r2SCAN+rVV10 predicts that the (110) surface of SrCaHf2O6 (P42/nmc) has a surface energy σ of 1.69 J/m^2. r2SCAN+rVV10 gives Li11Ga4C24 (P-3m1) a formation enthalpy of -0.08 eV/atom. the study of a defect in HSE06 (with r2SCAN+rVV10's lattice and size correction) gives As on Se's site in B2SeS (R3m) a defect acceptor ionization energy EA − EV calculated with HSE06 of 0.48 eV and a HSE06 trap depth of the deepest defect level, relative to the nearest band edge of 0.48 eV. DFT (r2SCAN) gives the point defect Heᵢ in Sc₃CuZn₂N (Imma) an Eb of one added He atom of -1.62 eV, a volume change on inserting one He atom of 2.4 Å^3 and a difference in total cell magnetic moment (with minus without one interstitial He atom) of 0.00 μ_B. hybrid DFT (HSE06) gives CdInAsTe (Pmn2₁) a calculated energy gap of 0.82 eV. DFT (r2SCAN) gives CaLaAlO₄ (I4mm) a self-trapping energy for holes of 0.27 eV and a hole polaron level above the VBM of 1.45 eV. a search for surface states (r2SCAN+rVV10) predicts that CuAlTe2 (P21/c) has a calculated energy range of the band gap covered by surface states of 0.10 eV, a calculated intrusion of filled surface bands into the bulk gap of 0.10 eV and a calculated in-gap extent of unoccupied surface states below the bulk CBM of 0.00 eV. r2SCAN+rVV10 gives AlZr3Ge2Te3 (P3m1) a K0 of 56 GPa.